Calculated properties

crystal & space group & case & method & remark & result \\
\hline
Au2In2BiSb & P-4m2 & - & r2SCAN meta-GGA & - & density of states N(E) averaged over approximately EF ± 0.4 eV 0.341 states/eV per atom \\
sudovikovite (platinum diselenide) & - & Ge_Pt center, 1 in 9 & rVV10 & - & density of states N(E) averaged over approximately EF ± 0.4 eV 0.262 states/eV per atom \\
B20 PtAl & P213 & V substituting for Al, 1 in 32 & r2SCAN meta-GGA & - & density of states N(E) averaged over approximately EF ± 0.4 eV 0.179 states/eV per atom \\
Ti2InS & R-3m & Br substituting for S, 14.3% Br & r2SCAN meta-GGA & - & density of states N(E) averaged over approximately EF ± 0.4 eV 0.831 states/eV per atom \\
Y2Pt4CuGe3 & P-4m2 & neutral Vac_Pt center (site 2 of 3), 30-atom cell & DFT-LDA & - & density of states N(E) averaged over approximately EF ± 0.4 eV 0.536 states/eV per atom \\
TaW7 & P-4m2 & - & DFT (PBEsol) & - & density of states N(E) averaged over approximately EF ± 0.4 eV 0.512 states/eV per atom \\
Ba2CaAu & P4/mmm & - & optB88-vdW & - & density of states N(E) averaged over approximately EF ± 0.4 eV 1.012 states/eV per atom \\
Ta2MoAlN2 & P21/m & - & vdW-DF3-opt1 & - & density of states N(E) averaged over approximately EF ± 0.4 eV 0.381 states/eV per atom \\
LiSr2Fe2N3 & C2/c & - & r2SCAN meta-GGA & - & density of states N(E) averaged over approximately EF ± 0.4 eV 0.048 states/eV per atom; largest local magnetic moment (spin contribution) 2.555 Bohr magnetons \\
Ba2IrZnO6 & Fm-3m & S substituting for O, 4.17% S & DFT (PBEsol) & not the ground state; doubtful: the moment doesn't fit the electron count, so bands are partly filled on this k-mesh & density of states N(E) averaged over approximately EF ± 0.4 eV 0.388 states/eV per atom; spin polarization around the Fermi energy 10.47 %; cell spin magnetic moment 4.969 Bohr magnetons; largest local magnetic moment (spin contribution) 1.056 Bohr magnetons \\
D024 TiPd3 & - & Na_Ti center (site 2 of 2), 1 in 12 & DFT (PBEsol) & doubtful: the average over energy may be far from the value at the Fermi level itself, and can even change the other way & density of states N(E) averaged over approximately EF ± 0.4 eV 0.402 states/eV per atom \\
Nb4AsP3 & Cm & Sb_As center (site 1 of 2), 1 in 4 & BEEF-vdW & doubtful: the average over energy may be far from the value at the Fermi level itself, and can even change the other way & density of states N(E) averaged over approximately EF ± 0.4 eV 0.311 states/eV per atom \\
CaPd4Au8 & C2/m & neutral Vac_Au center (10-fold site), 26-atom cell & DFT (PBEsol) & - & density of states N(E) averaged over approximately EF ± 0.4 eV 0.424 states/eV per atom \\
Mo2Re2S7Se & Pm & neutral Vac_Mo center (next to 5 S and 1 Se), 24-atom cell & r²SCAN+D3(BJ) & - & density of states N(E) averaged over approximately EF ± 0.4 eV 0.461 states/eV per atom \\
hexagonal tricobalt nitride & - & Br_N center, 1 in 6 & DFT-LDA & - & density of states N(E) averaged over approximately EF ± 0.4 eV 1.332 states/eV per atom; spin polarization around the Fermi energy -33.49 %; cell spin magnetic moment 12.63 Bohr magnetons; largest local magnetic moment (spin contribution) 0.749 Bohr magnetons \\
Ti5GeSi2 & Fmmm & neutral Ti vacancy (11-fold site), 32-atom cell & r2SCAN meta-GGA & - & density of states N(E) averaged over approximately EF ± 0.4 eV 0.968 states/eV per atom \\
MgLaIr2Ge2 & P-3m1 & - & SCAN+rVV10 & - & density of states N(E) averaged over approximately EF ± 0.4 eV 0.464 states/eV per atom \\
Hf6Zn5CoN2 & Cm & close pair & DFT (PBEsol) & doubtful: the average over energy may be far from the value at the Fermi level itself, and can even change the other way & density of states N(E) averaged over approximately EF ± 0.4 eV 0.590 states/eV per atom \\
Ti4Ag3Au5 & Imm2 & - & r2SCAN meta-GGA & - & density of states N(E) averaged over approximately EF ± 0.4 eV 0.409 states/eV per atom \\
MgPtAu6 & C2/m & neutral Au_Pt center, 32-atom cell & GAM & - & density of states N(E) averaged over approximately EF ± 0.4 eV 0.328 states/eV per atom \\
Au2Ag & I4/mmm & Pt_Ag center, 1 in 9 & AM05 & doubtful & density of states N(E) averaged over approximately EF ± 0.4 eV 0.253 states/eV per atom \\
Hf2MnB2 & P4/mbm & Re_Mn center, 1 in 6 & HSEsol & - & density of states N(E) averaged over approximately EF ± 0.4 eV 0.249 states/eV per atom \\
Mg3Zn8Al & Cm & neutral Al_Mg center (next to 1 Al, 3 Mg and 12 Zn), 36-atom cell & OFR2 & - & density of states N(E) averaged over approximately EF ± 0.4 eV 0.297 states/eV per atom \\
Ta3Nb4Fe & P4/mmm & neutral Vac_Nb center (8-fold site), 32-atom cell & r²SCAN+rVV10 & - & density of states N(E) averaged over approximately EF ± 0.4 eV 1.070 states/eV per atom; spin polarization around the Fermi energy 1.36 %; largest local magnetic moment (spin contribution) 2.111 Bohr magnetons \\
MgLaRh4 & F-43m & - & HSE06 hybrid DFT & - & density of states N(E) averaged over approximately EF ± 0.4 eV 0.666 states/eV per atom \\
Ti2Pt9Zn & P4/mmm & neutral Vac_Ti center, 24-atom cell & DFT (PBEsol) & - & density of states N(E) averaged over approximately EF ± 0.4 eV 0.687 states/eV per atom \\
Ti2WNi & Fm-3m & neutral Ni_W center, 32-atom cell & r²SCAN+rVV10 & - & density of states N(E) averaged over approximately EF ± 0.4 eV 0.721 states/eV per atom \\
TiCoGe & Cmc21 & - & r²SCAN-L & - & density of states N(E) averaged over approximately EF ± 0.4 eV 0.837 states/eV per atom \\
WNi9Sn2 & P4/mmm & Cd_Sn center, 1 in 8 & DFT (PBEsol) & - & density of states N(E) averaged over approximately EF ± 0.4 eV 0.735 states/eV per atom \\
In4BSb5 & Cm & Cd_In center (site 1 of 2), 1 in 12 & DFT-LDA & - & density of states N(E) averaged over approximately EF ± 0.4 eV 0.201 states/eV per atom \\
Be3Nb & R-3m & - & r2SCAN meta-GGA & - & density of states N(E) averaged over approximately EF ± 0.4 eV 0.285 states/eV per atom \\
Sr2MgIr4Ge3 & P-4m2 & neutral H_i center, 30-atom cell & optB88-vdW & - & density of states N(E) averaged over approximately EF ± 0.4 eV 0.363 states/eV per atom \\